First-principles data

Within r2SCAN+rVV10, C32H34N4O2 [P-1] is found to have a DOS effective mass md* of the conduction band of 9.3 m₀, an effective conduction band density of states (300 K) of 7.1e+20 cm^-3, an energy difference from the first conduction band to the next with the same spin of 1.14 eV, a mdh* of 12 m₀, a hole effective density of states (Nv) at 300 K of 1.1e+21 cm^-3 and a separation of the two highest valence bands in the VBM spin channel of 0.65 eV.
orthorhombic VWMo [#38] was studied in r²SCAN, where its average Bader charge of V equals 0.73 e, its average Bader charge of W equals -0.52 e and its average Bader charge of Mo equals -0.21 e.
ScAl2 [P63/mmc] was studied in r²SCAN (remark: metallic, and in good metals electrons carry most of the heat), where its electronic part of the thermal conductivity at 300 K derived from the electrical resistivity via the W–F law equals 45 W/m·K, its ratio of bulk modulus to shear modulus equals 1.29, its longitudinal speed of sound equals 7.96 km/s, its speed of sound (transverse waves) equals 4.91 km/s, its average acoustic velocity equals 5.42 km/s, its Debye temperature (ΘD) equals 616 K and its lower limit of lattice thermal conductivity equals 1.4 W/m·K.
triclinic C₁₅H₁₄O₂S [#2] was studied in r2SCAN+rVV10, where its VB1–VB2 splitting equals 0.18 eV.
tetragonal LiCdPS₄ [#82] was studied in r²SCAN, where its effective mass of electrons equals 1.40 m₀.
cubic CoGaGe [#216] was studied in r²SCAN, where its bulk modulus equals 142 GPa.
triclinic C₅H₁₀N₃O₄P [#2] was studied in r2SCAN+rVV10, where its theoretical minimum direct band gap equals 3.45 eV.
tetragonal Mn₂Pt₃Zn [#123] was studied in r²SCAN, where its largest on-site spin moment (sphere-integrated) equals 4.02 μ_B.
monoclinic La₂Cu(SeO₃)₄ [#14] was studied in r2SCAN shifted to the HSE06 gap, where its RI (589 nm, ⊥ bc plane) equals 1.79, its refractive index nb at 589 nm equals 1.82 and its index of refraction along c at a wavelength of 589 nm equals 1.88.
Within r2SCAN+rVV10, hexagonal BaSnSeS [#186] is found to have a selenium 4p band centre (filled states only, valence band top at zero) of -3.13 eV, a S 3p orbital occupancy per atom of 5.1 and a sulfur 3p band centre (filled states only, valence band top at zero) of -3.22 eV.
Within r²SCAN, tetragonal PtGe₄ [#125] is found to have a width of the hyperbolic frequency range of 0.00 eV and an average interband contribution to Im(ε) in the 800–2500 nm range of 59.
Within r²SCAN, MoRu3 [P63/mmc] is found to have an interband part of Im ε(ω) at a photon energy of 3 eV of 43 and an interband part of Im ε(ω) at a photon energy of 5 eV of 10.
hexagonal SrPt₃Au₂ [#191] was studied in HSE, where its theoretical electronic band gap equals 0.00 eV.
Within HSE, NO3Br [P212121] is found to have a theoretical minimum direct band gap of 3.67 eV and a theoretical band gap including spin-orbit coupling of 3.60 eV.
triclinic C₁₁H₉N₃O [#2] was studied in r2SCAN+rVV10, where its average Bader volume per C atom equals 9.5 Å3, its average Bader volume per H atom equals 5.7 Å3, its average Bader volume per O atom equals 16.6 Å3 and its average Bader volume per N atom equals 15.2 Å3.
Within r²SCAN, hexagonal CaNi₂Ga₃ [#191] is found to have a N_3d(EF) of Ca in states/(eV·Ca atom) of 0.49, a N_3d(EF) of Ni in states/(eV·Ni atom) of 0.73, a N_4s(EF) of Ga in states/(eV·Ga atom) of 0.039 and a N_4p(EF) of Ga in states/(eV·Ga atom) of 0.43.
monoclinic Sn₃B₄O₉ [#14] was studied in r²SCAN, where its effective mass of electrons equals 1.40 m₀.
Within r²SCAN, trigonal HfNb₃Zn₈ [#156] is found to have an electric field gradient (EFG) Vzz at hafnium nuclei of -2.11 ×10²¹ V/m², a quadrupole asymmetry parameter for hafnium of 0.00, an absolute value of the nuclear quadrupole coupling constant of hafnium of 172 MHz and a highest zero-field quadrupole resonance frequency of the Hf nuclei of 36.9 MHz.
orthorhombic MgThN₂ [#62] was studied in r²SCAN, where its theoretical electronic band gap equals 0.76 eV.
Within r²SCAN, monoclinic Cr₃Se₂S₂ [#12] is found to have a ρλ product along the least favorable axis of 120 ×10⁻¹⁶ Ω m² and a spin polarization of the current of 100 %.
Within HSE, orthorhombic PbErCuS₃ [#63] (remark: 4f levels left out) is found to have a theoretical minimum direct band gap of 2.60 eV.
Within r²SCAN, Y3ZnGa2 [P-3m1] is found to have a bare Drude plasma energy of 3.20 eV, a lowest principal unscreened plasma frequency of 3.14 eV, a lowest plasmon frequency of 13.45 eV, a solar-weighted absorptance of an optically thick sample of 43 %, a daylight transmission at 10 nm thickness of 17 % and a width of the hyperbolic frequency range of 0.00 eV.
Within r²SCAN, rhombohedral K₄HgF₆ [#167] is found to have a hull distance of 11 meV/atom, a cohesive energy Ec of 3.42 eV/atom, a density ρ of 3.97 g/cm3 and a SOC-corrected formation energy of -2.582 eV/atom.
Within r2SCAN+rVV10, BaMgAs2 [Fmm2] is found to have an interband part of Im ε(ω) at a photon energy of 3 eV of 7.3 and an interband part of Im ε(ω) at a photon energy of 5 eV of 11.
Within r²SCAN, In2AsSe [P4/mmm] is found to have a bare Drude plasma energy of 6.03 eV, a lowest principal unscreened plasma frequency of 5.93 eV, a lowest plasmon frequency of 14.71 eV, a solar-weighted absorptance of an optically thick sample of 47 %, a daylight transmission at 10 nm thickness of 31 % and a width of the hyperbolic frequency range of 0.00 eV.
Within r2SCAN+rVV10 shifted to the HSE06 gap, CdCl2-type cadmium bromide is found to have a no(589 nm) of 2.06 and an index of refraction along c at a wavelength of 589 nm of 2.02. In experiments on it, the refractive index is 1.866 (at 589 nm, least principal value).
triclinic Ba₂Fe₃O₈ [#2] was studied in r2SCAN+U, where its C45 equals -9.0 GPa, its C46 equals -2.7 GPa and its C56 equals 4.0 GPa.
monoclinic Ba₂SnS₅ [#14] was studied in r2SCAN+rVV10, where its shear modulus of elasticity equals 20.4 GPa, its modulus of elasticity equals 51.8 GPa, its transverse contraction ratio equals 0.27, its density ρ equals 4.27 g/cm3, its K equals 35.9 GPa and its AU equals 0.65.
Within r²SCAN, tetragonal MnNi₂Au [#123] is found to have a saturation magnetization of 1.18 T and a spin polarization at EF of -58 %.
YFe4Si [Cmmm] was studied in r²SCAN, where its Y 4d orbital occupancy per atom equals 2.3, its occupied Y 4d band centre relative to EF equals -2.55 eV, its Fe 3d orbital occupancy per atom equals 6.8, its occupied Fe 3d band centre relative to EF equals -2.52 eV, its Si 3p orbital occupancy per atom equals 3.3 and its occupied Si 3p band centre relative to EF equals -3.80 eV.
Within r2SCAN shifted to the HSE06 gap + SOC, monoclinic SrGaPaO₅ [#15] is found to have a long-wavelength limit of the optical refractive index n∞ of 1.83, a high-frequency relative permittivity of 3.36, a real refractive index (589 nm) of 1.86, a Δn (long-wavelength limit) of 0.027, a birefringence at a wavelength of 589 nm of 0.028 and an Abbe number of 45.
Rb4CuAuP2 [C2/m] was studied in HSE, where its theoretical minimum direct band gap equals 1.65 eV, its theoretical band gap including spin-orbit coupling equals 1.61 eV and its theoretical Eg^dir (with SOC) equals 1.61 eV.